[HSE06 on r2SCAN geometries] amorphous oxide of Ga and Zn in the atomic ratio 2:1, O atom (bonded to 2 Ga and 1 Zn; 2.66 Å from the defect) at an O vacancy with one H 3.6 Å away (charge -1; as H on metal; the missing O was bonded to 2 Ga and 1 Zn; the metals nearest to the vacant site are Ga at 1.5 Å, Ga at 1.6 Å, Zn at 2.1 Å, Ga at 3.2 Å and Ga at 3.2 Å) (remark: such values missed their lab check; a learned potential made the glass; metals trap two of the electrons; includes a lasting rearrangement of the glass): C_Q(¹⁷O) = 4.89 MHz
[r2SCAN molecular dynamics] α-cristobalite SiO2(101) with 4.9 single silanols per nm², after adding 2.5 HF per nm², one impact of a neutral 50 eV Ar atom, incident along the normal, on a line that passes 1.30 Å from O 1.1 Å below the top and 0.26 Å from Si 2.1 Å below the top, slab at 0 K, depths below the host's highest atom, negative above it (remark: one trajectory, not a mean): E_kin,slab(t = 26.2 fs) = 2.79 eV, E_kin,slab(t = 32.1 fs) = 13.86 eV, E_kin,slab(t = 50.3 fs) = 22.36 eV, E_kin,slab(t = 128.3 fs) = 10.05 eV, E_kin,slab(t = 208.8 fs) = 10.92 eV, E_kin,slab(t = 262.2 fs) = 9.03 eV
[RPBE ΔSCF on r2SCAN+rVV10 geometries] pristine Ta(110), surface Ta atom (bonded to H and 10 Ta, and to Br of the adsorbate; 0.1 Å above the adsorbate-free surface's top heavy atom) beside reacted HBr (split into Br (on Ta) and H (on Ta)), coverage 0.81 per nm² (remark: other products may be lower): Ta 4f7/2 BE (vs. E_F, one-point calibration to experiment) = 22.16 eV, binding energy offset of the tantalum 4f7/2 photoemission peak from the substrate's own peak = 0.59 eV
[LAK on r2SCAN geometries] ZnTe (F-43m) at 6.25% As occupancy of the Te site (1.1×10²¹ As atoms per cm³), periodic array of neutral dopants, at the undoped r2SCAN+rVV10 lattice, no spin-orbit coupling (remark: the same calculation in HSE06 missed its lab check): calculated bandgap shift upon doping, measured between the host-like band edges = -0.100 eV
[rev-vdW-DF2] AlH(CH3)2* on Al/Sc-terminated Al3Sc(111) precovered with 8.6 Cl*/nm², 1.16 nm² cell: minimum adsorbate–surface Al–Sc distance = 3.27 Å, minimum adsorbate–surface H–Sc distance = 2.00 Å, minimum adsorbate–surface H–Al distance = 2.01 Å, intra-adsorbate Al–C bond length = 1.95 Å, intra-adsorbate Al–H bond length = 1.84 Å
[LC-ωPBE-D3(BJ)/SMD//B3LYP-D4] Si–Si bond cleavage in the silicon cluster model SiH2F-SiH3 by HF2⁻ in the presence of NH4⁺ in aqueous solution, 3 further explicit waters, etchant at 1 mol/L, its parts already together, an alternative to the lowest path found, associative path (remark: this method missed its lab check): overall free-energy barrier ΔG‡ (25 °C, largest climb from the reactants or any earlier minimum) = 89.7 kJ mol⁻¹
[HSE06 on r2SCAN geometries] amorphous oxide of In and Zn in the atomic ratio 5:1, In atom (bonded to 4 O; to 5 O without the defect; 2.47 Å from the defect) at an O vacancy (charge +2; the missing O was bonded to 4 In; nearest metals In at 2.0 Å, In at 2.5 Å, In at 2.9 Å, In at 3.0 Å and Zn at 3.2 Å) (remark: such values missed their lab check, which had only other elements; a learned potential made the glass; includes a lasting rearrangement of the glass): ¹¹⁵In C_Q = 200 MHz
[DFT-HSE06] corundum (Al2O3), Hf-Hf pair (Hf_Al–Hf_Al), charge 0, spin 1, about Ci symmetry, nucleus: O with 3 Al at 1.84 to 2.11 Å and 1 Hf at 2.11 Å, 2.11 Å from the atom with the most spin, mean of 2 alike (remark: the ground state is unsure): oxygen-17 hyperfine interaction tensor eigenvalue closest to zero = 0.48 MHz, oxygen-17 hyperfine interaction tensor eigenvalue with the middle absolute value = 0.64 MHz, ¹⁷O A-tensor eigenvalue of largest magnitude = -6.01 MHz, core correction A_1c to the ¹⁷O Fermi-contact hyperfine coupling = 1.16 MHz
[RPBE on rescaled r2SCAN geometries] PtAl2 (Fm-3m, No. 225), substrate-free layer, 0.49 nm thick, parallel to the (100) plane, 3 atomic layers, both faces Al-terminated (remark: this method missed its lab check on elements' work functions): work function = 4.24 eV
[optB88-vdW//rev-vdW-DF2] surface reaction N2O* → N2* + O* over Ir(111) in the presence of 3.1 adsorbed acac groups per nm², 1.61 nm² cell, acac: acetylacetonate (remark: the same calculation in rev-vdW-DF2 missed its lab check on clean surfaces' barriers; the layer has a lower arrangement that the search missed; the search may have missed a lower arrangement of the layer; the clean surface's cell may differ in width): transition-state energy relative to that on the clean surface, both referenced to the gas phase = -0.23 eV
[DFT-r2SCAN] rutile SnO2 (P42/mnm), N on O's site, net spin 1 μB at charge +4 and 2 μB at charge +3, in a metastable form at charge +3 (remark: it has rearranged away from the named sites; the same atoms are lower as another defect; one charge is never the lowest (negative U); such energies were too low in their lab check): vertical electron photoionization energy of the defect in charge state +3 = 1.14 eV, vertical emission energy for radiative capture of a hole by the defect in charge state +3 = 0.64 eV
[DFT-HSE06] monoclinic HfO2 (P21/c, No. 14), Nb-vacancy pair (Nb_Hf–V_O), in its lowest form at each charge (remark: the supercell may bias an open shell's anisotropy; not checked against measurements): defect level E(0/-1) − E_v, hydrostatic strain with ΔV/V₀ = -1.5% = 4.673 eV, defect level E(0/-1) − E_v, hydrostatic strain with ΔV/V₀ = +1.5% = 4.560 eV, Fermi level above E_V at which the stable charge state changes between 0 and -1, with -2% biaxial strain in the (001) plane = 4.780 eV, Fermi level above E_V at which the stable charge state changes between 0 and -1, with +2% biaxial strain in the (001) plane = 4.475 eV, (0/-1) charge transition level above the VBM at -1% strain under uniaxial stress along [100] = 4.659 eV, (0/-1) charge transition level above the VBM at +1% strain under uniaxial stress along [100] = 4.556 eV
[r2SCAN ΔSCF on r2SCAN+rVV10 geometries] bare silicon (111) in the adatom and rest-atom (2×2) reconstruction, surface Si atom (bonded to H and 3 Si; 1.1 Å below the adsorbate-free surface's top heavy atom) beside reacted HBr (split into Br (on Si) and H (on Si)), coverage 0.65 per nm² (remark: its lab check passed, but had no case like this; the real surface's full reconstruction is left out; other products may be lower): Si 2p3/2 binding energy (referenced to the vacuum level of the adsorbate-free surface, calibrated to one measured line) = 104.29 eV, binding energy offset of the silicon 2p3/2 photoemission peak from the substrate's own peak = 0.21 eV, Si 2p3/2 CLS in the initial-state approximation, relative to the substrate peak = -0.10 eV, relaxation contribution to the Si 2p3/2 chemical shift with respect to the substrate peak = 0.31 eV
[DFT-r2SCAN] La/V co-substituted Pca2₁ ZrO2 (La on 3.12% of cation sites, V on 3.12% of cation sites), stress-free, one quasi-random Zr30LaVO64 cell, uniform polarization reversal with the polar and spacer layers swapping roles (remark: the same calculation in r2SCAN+rVV10 missed its lab check; real films switch at far lower fields): ideal coercive field from the steepest point of the switching energy profile, forward = 6.3 MV/cm, E_c,int from the path's maximum slope, backward direction = 7.1 MV/cm
[DFT-r2SCAN] diffusion of the Si vacancy along the (103)[010] symmetric tilt grain boundary in C11b MoSi2 (remark: not checked against measurements): energy change on moving the defect from bulk MoSi2 to the boundary (negative if energetically favourable) = -1.51 eV
[DD-r2SCAN] ordered Hf0.5Zr0.5O2 (Pc, No. 7), N-Sr pair (N_O–Sr_Hf), an ordered alloy, in its lowest form at each charge (remark: the supercell may bias an open shell's anisotropy; not checked against measurements): algebraically smallest eigenvalue of P_ij, the elastic dipole tensor, in the +2 charge state with E_F at the valence-band edge (positive if the crystal expands) = 15.4 eV, intermediate principal value of the force dipole tensor (elastic dipole, positive for dilation of the crystal) in the +2 charge state, E_F at the valence band top = 22.6 eV, largest eigenvalue of the defect force-dipole tensor at charge +2, with the Fermi level at the valence band edge (positive when the defect expands the lattice) = 34.1 eV
[DFT-r2SCAN] CuAu-I ordered In0.5Ga0.5As, Ru incorporated on the Ga sublattice (Ru_Ga), net spin 0 μB at charge +1 and 1 μB at charge 0 (remark: one charge would lose its carrier to a band; such energies were too low in their lab check): vertical electron photoionization energy of the defect in charge state 0 = 0.08 eV, vertical emission energy for radiative capture of a hole by the defect in charge state 0 = 0.22 eV
[r2SCAN+rVV10] ZnSnO3 glass, reaction Zn-O + HF → Zn-F + H-O of one molecule with one Zn-O bond, at one 1.93 Å bond picked as typical, with the attacked Zn bonded to 4 O, and the leaving O to 3 Zn and 1 Sn at angles of 110°, 119° and 126° to the bond (remark: a learned potential made the glass; other bonds change too; the molecule falls apart with no barrier; the attacked bond doesn't fully break): zero-point energy correction to the reaction energy (relative to the free gas and the empty glass) = 0.13 eV
[rev-vdW-DF2 on r2SCAN+rVV10 geometries] P-doped amorphous SiO2 (PSG) with eight Si atoms for every P atom (simulation cell Si32P4O74), reaction Si-O + CH3OH → Si-OCH3 + H-O of one molecule with one Si-O bond, at one 1.61 Å bond picked as typical, with the attacked Si bonded to 4 O, and the leaving O to 2 Si at an angle of 132° to the bond (remark: the same calculation in r2SCAN+rVV10 missed its lab check on reaction energies; the glass is a bond-switching model): ΔE_rxn (vs. free molecule + empty glass, negative = favourable) = 0.78 eV
[DD-r2SCAN] wurtzite GaN, Ca-vacancy pair (Ca_Ga–V_Ga), net spin 1 μB at charge -1 and 2 μB at charge -2, in a metastable form at charge -2 (remark: one charge is never the lowest (negative U); the pair isn't bound at some charges; such values missed their lab check): vertical electron photoionization energy of the defect in charge state -2 = 1.42 eV, vertical emission energy for radiative capture of a hole by the defect in charge state -2 = 2.27 eV
[PBEsol on r2SCAN+rVV10 geometries] substrate-free ZrO2 film with a thickness of 6 cation layers, cut parallel to the (100) plane of the polar Pca21 crystal, polar axis c, 1×2 cell, bare, doped with 2 Nd for Zr and 1 O vacancy per 51 Å² cell, dopants in the second cation layer (remark: the same calculation in r2SCAN+rVV10 missed its lab check; the doped film is only metastable with the dopants in the middle): E_seg, energy with the dopants at the segregated site minus that with them at the film center = -0.049 eV per Nd
[HSE06 ΔSCF on r2SCAN+rVV10 geometries] pristine GaAs (110) facet, C atom (bonded to O, and to Ga of the surface) of intact adsorbed CO, coverage 0.74 per nm² (remark: its lab check passed, but had no case like this; less sure, as electrons probably drifted into a level that the hole pulls down): C 1s binding energy (referenced to the vacuum level of the adsorbate-free surface, calibrated to one measured line) = 292.86 eV
[transition-state theory on rev-vdW-DF2//r2SCAN+rVV10] hydroxylated h-La2O3(0001) with 10.0 OH/nm², reaction O-AlMe2* + H2O → O-AlMe(OH)* + CH4 (co-reactant's ligand exchange; following O-H* + AlMe3 → O-AlMe2* + CH4; the grafted Al is bonded to one O and one OH of the surface), 1.20 nm² cell (remark: r2SCAN+rVV10 missed its lab check on barriers; a higher saddle may lie on the way; the barrier may be largely the molecule's release from another site): log rate (base 10, s⁻¹ per free site) with the gas at 1 Torr as the initial state, at 200 °C = -0.4, log rate (base 10, s⁻¹ per free site) with the gas at 1 Torr as the initial state, at 300 °C = 0.0, log rate (base 10, s⁻¹ per free site) with the gas at 1 Torr as the initial state, at 400 °C = 0.3, log k (base 10, s⁻¹) referenced to the adsorbed state, T = 100 °C = -1.5, log k (base 10, s⁻¹) referenced to the adsorbed state, T = 200 °C = 1.6, log k (base 10, s⁻¹) referenced to the adsorbed state, T = 300 °C = 3.6
[HISS + one-dimensional multiphonon theory with HSE06 coupling] zinc-blende InP (F-43m), Rh on In's site, net spin 0 μB at charge +2 and 1 μB at charge +1 (remark: such values missed their lab check badly, and real capture can be far faster): direct multiphonon hole capture cross-section at 300 K, charge state +1 = 1.1e-15 cm²